Within PBEsol+SOC, the (101̄0) facet of hexagonal FeCo₄Pt [#191] (3.5 Å thick film) is found to have a calculated band gap of 0.00 eV.
The (100) facet of orthorhombic RhCu₅ [#65] (3.7 Å thick film) was studied in DFT-HSE06 (remark: doubtful), where its density of states N(E) averaged over approximately E_F ± 0.2 eV equals 0.324 states/eV per atom.
Within DFT-PBEsol, the point defect Ge_{Si} (13-fold site) in hexagonal Zr₅Si₄ [#193] (1 in every 16 substituted) is found to have a substitution energy of -0.04 eV.
Within DFT-PBEsol, B substituting for Sn in Cu2ZnSnSe4 [I-42m] (1 in 4) is found to have a substitution energy of 1.25 eV.
The (110) facet of tetragonal Hf₃RuZn₂ [#123] (4.6 Å thick film) was studied in N12, where its calculated band gap equals 0.00 eV.
Within DFT (LDA), the (100) facet of tetragonal CsCdAs [#129] (13.8 Å thick film) is found to have a CBM depth below vacuum of 2.94 eV.
pseudobrookite-type Sc₂TiO₅ was studied in DFT-r2SCAN, where its hole effective mass (harmonic mean over directions) equals 1.418 m0.
The (0001) facet of trigonal Ti₆Ta₂Mo [#147] (11.2 Å thick film) was studied in DFT-r2SCAN, where its calculated band gap equals 0.00 eV.
Within vdW-DF, the point defect Co_{Si} (site 2 of 2) in trigonal palladium silicide [#157] (1 in every 9 substituted) (remark: doubtful: it includes the strain energy of another functional's geometry) is found to have a substitution energy of 1.90 eV.
The point defect Zr_{Al} in B8 aluminum arsenide (1 in every 18 substituted) was studied in OFR2 (remark: doubtful: it includes the strain energy of another functional's geometry), where its substitution energy equals -1.46 eV.
Within DFT-HSE06, orthorhombic Ti₂NbSn [#63] (remark: doubtful: it includes the strain energy of another functional's geometry) is found to have a formation enthalpy of -0.37 eV per atom.
Within DFT-PBEsol, the (100) facet of tetragonal NbRu₃ [#139] (7.7 Å thick film) is found to have an electron work function of 4.51 eV.
orthorhombic Co₂Ni₂PdSi₁₀ [#44] was studied in DFT-PBEsol, where its density of states N(E) averaged over approximately E_F ± 0.4 eV equals 0.199 states/eV per atom and its Co₂Ni₃Si₁₀–Co₂Pd₃Si₁₀ mixing energy (Immm endmembers as reference) equals 8.510 meV per atom.
The (112̄0) facet of trigonal ScBN₂ [#156] (4.6 Å thick film) was studied in vdW-DF-cx (remark: doubtful: it includes the strain energy of another functional's geometry), where its specific surface energy equals 0.21 J/m².
Within vdW-DF2, a (100) surface slab of Ta₄Mo (~11 Å thick ({210} of the parent cubic lattice), outermost Ta replaced by Ni) is found to have a density of states N(E) averaged over approximately E_F ± 0.2 eV of 1.046 states/eV per atom.
The (010) facet of orthorhombic tin sesquiselenide [#62] (6.0 Å thick film) was studied in DFT (LDA) (remark: doubtful: the cells may differ in a second way, such as a distortion that only some of them made, so their differences needn't come from the stated change), where its calculated direct band gap equals 1.300 eV.
Cd substituting for In in U2Ir2In [P4/mbm] (1 in 6) was studied in DFT-PBEsol, where its cell parameter a equals 7.598 angstrom, its c-axis lattice parameter equals 3.452 angstrom, its average nearest-neighbor distance at the 14-coordinate dopant site equals 3.227 angstrom and its change in average atomic volume equals -0.167 %.
Within DFT-r2SCAN, the neutral point defect Ta_{Cu} in tetragonal TaPt₉Cu₂ [#123] (calculated in a cell of 24 atoms) is found to have a density of states N(E) averaged over approximately E_F ± 0.4 eV of 0.689 states/eV per atom.
Within DFT-HSE06, Li substituting for Ta in Ta2AlC MAX phase [P63/mmc] (1 in 16) (remark: doubtful) is found to have a substitution energy of 1.67 eV.
The point defect Mo_{Si} (12-fold site) in C49-titanium disilicide (12.5% Mo-doped) was studied in DFT-PBEsol, where its density of states N(E) averaged over approximately E_F ± 0.4 eV equals 0.478 states/eV per atom.
Within SCAN+rVV10, the neutral point defect Cᵢ in tetragonal La₂Pd₅P₂ [#123] (36-atom cell, μ_i = μ_i(pure element)) (remark: doubtful: it includes the strain energy of another functional's geometry) is found to have a defect formation enthalpy ΔH_f of 1.43 eV.
Within r²SCAN+SOC, the (100) facet of monoclinic TiSiNbGe₃ [#5] (6.4 Å thick film) is found to have an electron work function of 4.30 eV.
Within r²SCAN+rVV10, a neutral S interstitial in HfSnPt2S8 [P1] (24-atom cell, from the pure elements) (remark: doubtful: it includes the strain energy of another functional's geometry) is found to have a defect formation enthalpy ΔH_f of 1.21 eV.
The neutral point defect V_{P} (site 3 of 6) in rhombohedral ordered In₀.₅Ga₀.₅P₀.₇₅As₀.₂₅ [#160] (48-atom cell, μ_i = μ_i(pure element)) was studied in DFT-PBEsol, where its defect formation enthalpy ΔH_f equals 2.51 eV.
monoclinic K₂SrZn₂Se₃S [#8] was studied in PBEsol+D3(BJ) (remark: doubtful: it includes the strain energy of another functional's geometry), where its K₂SrZn₂S₄–K₂SrZn₂Se₄ mixing energy (C2/m endmembers as reference) equals 9.863 meV per atom.
Within SevenNet-l3i5 (machine-learned potential), tetragonal HfZr₂Ga₂ [#127] is found to have a C44 of 34.65 GPa, a Voigt-Reuss-Hill Poisson ratio ν_VRH of 0.380, a longitudinal acoustic velocity (polycrystalline average) of 4.454 km s⁻¹, a transverse acoustic velocity v_T in polycrystalline form of 1.960 km s⁻¹ and a Debye temperature from elastic wave velocities of 242.9 K.
Within HSE03, a neutral Cu-on-Rh antisite in Rh4Cu5 [I4/mmm] (27-atom cell) is found to have a density of states N(E) averaged over approximately E_F ± 0.4 eV of 0.729 states/eV per atom.
Within DFT-r2SCAN, a neutral Na vacancy in a sheet of Na2PdCl6 (36-atom cell, from the pure elements) is found to have a defect formation enthalpy ΔH_f of 5.39 eV.
The (101̄1) facet of rhombohedral Ba₄Zn₂In [#166] (9.8 Å thick film) was studied in PBEsol+D3(BJ), where its density of states N(E) averaged over approximately E_F ± 0.2 eV equals 0.901 states/eV per atom.
Ga4Ge4TeS3 [Pm] was studied in PET-OMat-S+D3(BJ) (machine-learned potential), where its formation enthalpy equals -0.37 eV per atom.
The point defect B_{Al} in B1 aluminum nitride (1 in every 16 substituted) was studied in PET-OMat-S (machine-learned potential), where its substitution energy equals 3.02 eV.
Within PET-OMat-S (machine-learned potential), orthorhombic NbMoPt₄ [#47] is found to have a volume per atom of 15.8 Å³/atom.